Simulation summary

Task: estimate the rev-vdW-DF2 result for the reaction Ti(N(CH3)2)Cl* → Ti(N(CH3)2)* + Cl* on Al-terminated γ-TiAl(110).
Answer: breaking Ti-Cl bond distance at the TS 3.86 angstrom, TS imaginary mode frequency with a frozen slab (absolute value) 33 cm-1, net adsorbate charge at the transition state from Bader analysis -0.81 e and ZPVE correction to the forward barrier height -0.02 eV

Q: What does rev-vdW-DF2 give for the reaction Ti(CH3)Cl* → Ti(CH3)* + Cl* on Si-terminated C49-TiSi2(021) (axes a < c < b)?
A: The breaking Ti-Cl bond distance at the TS is 3.30 angstrom, the TS imaginary mode frequency with a frozen slab (absolute value) is 38 cm-1, the net adsorbate charge at the transition state from Bader analysis is 0.14 e and the ZPVE correction to the forward barrier height is -0.07 eV.